Computed values

(10$\bar{1}$0)-oriented β-Si$_3$N$_4$ covered by NH$_2$ and NH species at respective areal densities of 4.5 and 4.5 per nm², etch step (*N)2Si(OH)2 + H2O(g) + H2O(g) → (*N)Si(OH)3 + *NH + H2O(g) (H2O breaking the Si-N back bond, with a second H2O as the proton's relay; once the site has reacted with 1 H2O), supercell cross-section 1.32 nm² | HSE06-D3(BJ)//r2SCAN+rVV10 (remark: not checked against measurements; a better way to the gas may need less) | energy required to desorb the volatile reaction product: 0.47 eV